| crystal | space group | theory | remark | result |
|---|---|---|---|---|
| Y2ScPd | P4/mmm | r2SCAN | - | Y 4d contribution to N(E_F) in states per eV per Y atom 0.78; Sc 3d contribution to N(E_F) in states per eV per Sc atom 0.81; Pd 4d contribution to N(E_F) in states per eV per Pd atom 0.17 |
| Ag3AsS4 | P-43n | r2SCAN shifted to the HSE06 gap | - | direct optical absorption coefficient α at λ = 589 nm 0.88 per μm; ideal PCE at 0.5 μm absorber thickness (direct transitions only) 19.2 % |
| SnGe3Te4 | Pmn2_1 | r2SCAN with spin–orbit coupling | - | valence-band spin splitting 15 meV; conduction-band spin splitting Δ_c 8 meV |
| Tl6SnCl8 | R-3 | r2SCAN+rVV10 | - | energy offset between the first and second valence bands 0.66 eV |
| ErYO2Te | P2_1/m | r2SCAN | 4f levels left out | hull distance 0.0 meV/atom; calculated density 6.91 g/cm³; E_form (SOC) -3.284 eV/atom |
| Tl2Fe2Br7 | Cm | r2SCAN+U+rVV10 | - | main component V_zz of the EFG tensor at Tl -6.06 ×10²¹ V/m²; quadrupole asymmetry parameter for thallium 0.54 |
| Ba6HfO8 | Fm-3m | r2SCAN shifted to the HSE06 gap | - | long-wavelength refractive index 1.88; optical dielectric constant 3.53; index of refraction n for 589 nm light 1.92; Abbe's number 31; direct absorption onset at α = 1 μm⁻¹ 4.04 eV; calculated E_onset − E_g 0.23 eV |
| MgCd3O4 | Pmmm | r2SCAN shifted to the HSE06 gap | - | calculated E_onset − E_g 1.48 eV; direct absorption onset at α = 10 μm⁻¹ 3.35 eV; direct optical absorption coefficient α at λ = 589 nm 0.074 per μm; ideal PCE at 0.5 μm absorber thickness (direct transitions only) 4.7 % |
| Ca3Ag2Zn4 | C2/m | r2SCAN | - | Ca 3d contribution to N(E_F) in states per eV per Ca atom 0.64; Ag 4d contribution to N(E_F) in states per eV per Ag atom 0.030; Zn 3d contribution to N(E_F) in states per eV per Zn atom 0.005 |
| BaTc2O8 | C2/m | r2SCAN | - | avg. Bader charge (Ba) 1.75 e; avg. Bader charge (Tc) 2.61 e; avg. Bader charge (O) -0.87 e |
| Cu3ZnTe4 | P-43m | r2SCAN | - | D(E_F) with spin-orbit interaction 0.53 per eV per atom |
| BeGa2I4 | Cm | r2SCAN+rVV10 shifted to the HSE06 gap | - | direct absorption onset at α = 1 μm⁻¹ 3.23 eV; calculated E_onset − E_g 0.47 eV; direct absorption onset at α = 10 μm⁻¹ 3.37 eV; direct optical absorption coefficient α at λ = 589 nm 0.00 per μm; ideal PCE at 0.5 μm absorber thickness (direct transitions only) 2.2 % |
| Ti6Nb3Au | P21/m | r2SCAN | - | Ti 3d contribution to N(E_F) in states per eV per Ti atom 1.05; Nb 4d contribution to N(E_F) in states per eV per Nb atom 0.88; Au 5d contribution to N(E_F) in states per eV per Au atom 0.15 |
| AcAsO3 | P21/m | r2SCAN | - | arsenic 4p occupation number per atom 1.7; arsenic 4p band centre (filled states only, valence band top at zero) -4.01 eV; oxygen 2p occupation number per atom 4.8; oxygen 2p band centre (filled states only, valence band top at zero) -2.91 eV |
| LaIrGaN | P4/nmm | r2SCAN | - | volume-normalized absorption cross section of a small nanosphere in water (400–700 nm) 14 μm²/μm³; volume-normalized absorption cross section of a small nanosphere in water (700–1350 nm) 16 μm²/μm³ |
| Ba4CdRe2O12 | R3m | r2SCAN | - | E_f -2.43 eV/atom |
| Ta14NbMo | Cmmm | r2SCAN | - | tantalum 5d occupation number per atom 4.0; E_F-referenced center of mass of the occupied Ta 5d partial DOS -1.75 eV; niobium 4d occupation number per atom 4.4; E_F-referenced center of mass of the occupied Nb 4d partial DOS -1.73 eV; molybdenum 4d occupation number per atom 5.3; E_F-referenced center of mass of the occupied Mo 4d partial DOS -1.90 eV |
| Cs2RbVCl6 | Fm-3m | r2SCAN+U+rVV10 | - | hull distance 15 meV/atom; calculated density 3.21 g/cm³ |
| K3USb2Se6 | C2/m | r2SCAN+rVV10 | - | b-axis hole effective mass 30 m_0; hole eff. mass (a direction) 36 m_0 |
| LiPu(HF2)2F2 | P2_1/c | r2SCAN | - | magnitude of m_s(Pu) with SOC 4.26 μ_B; net μ_spin (SOC) 4.86 μB per formula unit |
| Rb2GeOSe2 | C2/m | r2SCAN+rVV10 shifted to the HSE06 gap | - | direct absorption onset at α = 1 μm⁻¹ 3.58 eV; calculated E_onset − E_g 0.27 eV; direct absorption onset at α = 10 μm⁻¹ 4.58 eV; direct optical absorption coefficient α at λ = 589 nm 0.00 per μm; ideal PCE at 0.5 μm absorber thickness (direct transitions only) 0.9 % |
| BaGe2Te4 | I4/m | r2SCAN+rVV10 | - | atomic volume 34.5 Å³/atom |
| Tl2U2ZrSe6 | C2/m | HSE06 | - | calculated minimum direct band gap 0.63 eV |
| Li6WN4 | P4_2/nmc | r2SCAN | - | electron band mass 1.80 m_0 |